Within r2SCAN+U, MgNi6O7 in R-3 is found to have a volume per atom of 9 A^3/atom.
Within r2SCAN+U, the lanthanum cobalt aluminum oxide La2CoAlO6 in R-3, #148 is found to have a volume per atom of 11 A^3/atom.
Within GGA-PBE, Chevrel-phase Mo6LaSe8 is found to have a volume per atom of 21 A^3/atom.
LaNb6S8 in R-3 was studied in GGA-PBE, where its volume per atom equals 20 A^3/atom.
Within r²SCAN, Au2Sn3Sb in R-3 is found to have a volume per atom of 25 A^3/atom.
Within HSE, the lithium lutetium yttrium oxide Li2LuYO4 in Pc, #7 is found to have a volume per atom of 11 A^3/atom.
Within PBE0, BaPbHgF6 in P-6 is found to have a volume per atom of 15 A^3/atom.
the sodium gold oxide NaAuO2 in C2/m, #12 was studied in GGA-PBE, where its volume per atom equals 14 A^3/atom.